crystal & symmetry & method & bulk modulus [GPa] & experiment \\
\hline
MoSe6Te2W3 & Pmm2 & PBE+D3(BJ) & 55 & - \\
BrClCu2 & P3m1 & GFN1-xTB (tight binding) & 55 & - \\
InN3ScY & P3m1 & PET-MAD-S 1.6 (machine-learned potential) & 174 & - \\
CsHf2O6Y & P4/mmm & MACE-MPA-0 (machine-learned potential) & 165 & - \\
Ga2STe & R-3m & PBE & 54 & - \\
NbRu4TaTi2 & P4/mmm & PET-OMAD-S (machine-learned potential) & 229 & - \\
FeMn3Te4 & C2/m & MACE-MPA-0 (machine-learned potential) & 36 & - \\
C5CrTa4 & R-3m & PET-OMat-S (machine-learned potential) & 278 & - \\
wurtzite AsIn & P63mc & GFN1-xTB (tight binding) & 53 & AsIn (cubic, F-43m): bulk modulus 58 GPa \\
Sb2SiZn & P3m1 & SevenNet-0 (machine-learned potential) & 50 & - \\
MgSSeZn & P3m1 & PBEsol & 61 & - \\
Na2TaNbO6 & R3 & MACE-MPA-0 (machine-learned potential) & 111 & - \\